Computed values

DFT (r2SCAN) gives Si substituting for C (next to 2 Ge and 2 Sn) in SnGe5C2 (space group Cm) (1 in 8) a unit-cell parameter a of 12.22 Å, a b lattice parameter of 3.758 Å, a lattice parameter c of 6.565 Å, a mean dopant–neighbour distance over the 4 closest atoms of 2.422 Å and a ΔV<sub>atom</sub>/V<sub>atom</sub> of 3.817 %.